First-principles data

yttrium diboride [I4/mmm, tetragonal] by HSE03 -> lowest ω_opt(Γ) (< 0 if imaginary) 170.3 cm^-1